First-principles data

[scalar-relativistic r2SCAN] an isolated pair of neutral Nb and Lu atoms, lowest electronic state found, the interaction energy over the bare nuclei's repulsion (remark: not checked against measurements): screening function at r = 0.8 Å = 0.0110, screening function at r = 0.9 Å = 0.00745, screening function at r = 1 Å = 0.00501, screening function at r = 1.1 Å = 0.00338, screening function at r = 1.2 Å = 0.00230, screening function at r = 1.3 Å = 0.00156
[scalar-relativistic r2SCAN] an isolated pair of neutral F and Ti atoms, lowest electronic state found, the interaction energy over the bare nuclei's repulsion (remark: not checked against measurements; r2SCAN's free Ti atom has a configuration that isn't the lowest in CCSD(T)): screening function at r = 0.7 Å = 0.0334, screening function at r = 0.8 Å = 0.0219, screening function at r = 0.9 Å = 0.0146, screening function at r = 1 Å = 0.00953, screening function at r = 1.1 Å = 0.00568, screening function at r = 1.2 Å = 0.00266
[scalar-relativistic r2SCAN] single gas-phase pair of neutral Cd and Ta atoms, pair potential normalized to the Coulomb repulsion of the bare nuclei, lowest electronic state obtained (remark: not checked against measurements; lacks spin-orbit coupling, which matters here): screening function at r = 1.8 Å = 0.000330, screening function at r = 2 Å = 0.000155, screening function at r = 2.2 Å = 6.08e-05, screening function at r = 2.4 Å = 1.1e-05, screening function at r = 2.6 Å = -1.5e-05, screening function at r = 2.8 Å = -2.38e-05
[scalar-relativistic r2SCAN] single gas-phase pair of neutral Ge and Lu atoms, pair potential normalized to the Coulomb repulsion of the bare nuclei, lowest electronic state obtained (remark: not checked against measurements): screening function at r = 1.4 Å = 0.00121, screening function at r = 1.5 Å = 0.000825, screening function at r = 1.6 Å = 0.000548, screening function at r = 1.8 Å = 0.000201, screening function at r = 2 Å = 1.93e-05, screening function at r = 2.2 Å = -0.000102
[scalar-relativistic r2SCAN] an isolated pair of neutral S and Mn atoms, lowest electronic state found, the interaction energy over the bare nuclei's repulsion (remark: not checked against measurements): screening function at r = 0.5 Å = 0.0706, screening function at r = 0.6 Å = 0.0495, screening function at r = 0.7 Å = 0.0346, screening function at r = 0.8 Å = 0.0230, screening function at r = 0.9 Å = 0.0153, screening function at r = 1 Å = 0.0105
[scalar-relativistic r2SCAN] single gas-phase pair of neutral Co and Pd atoms, pair potential normalized to the Coulomb repulsion of the bare nuclei, lowest electronic state obtained (remark: not checked against measurements): screening function at r = 0.3 Å = 0.133, screening function at r = 0.35 Å = 0.104, screening function at r = 0.4 Å = 0.0828, screening function at r = 0.45 Å = 0.0667, screening function at r = 0.5 Å = 0.0545, screening function at r = 0.6 Å = 0.0345
[scalar-relativistic r2SCAN] single gas-phase pair of neutral V and Ge atoms, pair potential normalized to the Coulomb repulsion of the bare nuclei, lowest electronic state obtained (remark: not checked against measurements): screening function at r = 0.6 Å = 0.0378, screening function at r = 0.7 Å = 0.0262, screening function at r = 0.8 Å = 0.0188
[scalar-relativistic r2SCAN] single gas-phase pair of neutral Ge and Ba atoms, pair potential normalized to the Coulomb repulsion of the bare nuclei, lowest electronic state obtained (remark: not checked against measurements): screening function at r = 2.2 Å = -2.22e-06, screening function at r = 2.4 Å = -0.000108, screening function at r = 2.6 Å = -0.000179
[scalar-relativistic r2SCAN] an isolated pair of neutral Ba and Au atoms, lowest electronic state found, the interaction energy over the bare nuclei's repulsion (remark: not checked against measurements): screening function at r = 1.5 Å = 0.000882, screening function at r = 1.6 Å = 0.000598, screening function at r = 1.8 Å = 0.000249, screening function at r = 2 Å = 6.5e-05, screening function at r = 2.2 Å = -3.71e-05, screening function at r = 2.4 Å = -9.5e-05
[scalar-relativistic r2SCAN] an isolated pair of neutral Ar and K atoms, lowest electronic state found, the interaction energy over the bare nuclei's repulsion (remark: not checked against measurements): screening function at r = 2.8 Å = 0.000134, screening function at r = 3 Å = 7.95e-05, screening function at r = 3.25 Å = 4.65e-05, screening function at r = 3.5 Å = 3.06e-05
[scalar-relativistic r2SCAN] an isolated pair of neutral Al and Pb atoms, lowest electronic state found, the interaction energy over the bare nuclei's repulsion (remark: not checked against measurements): screening function at r = 0.25 Å = 0.163, screening function at r = 0.3 Å = 0.126, screening function at r = 0.35 Å = 0.0991, screening function at r = 0.4 Å = 0.0792, screening function at r = 0.45 Å = 0.0637, screening function at r = 0.5 Å = 0.0516
[scalar-relativistic r2SCAN] single gas-phase pair of neutral Sc and Ti atoms, pair potential normalized to the Coulomb repulsion of the bare nuclei, lowest electronic state obtained (remark: not checked against measurements): screening function at r = 0.5 Å = 0.0692, screening function at r = 0.6 Å = 0.0484, screening function at r = 0.7 Å = 0.0321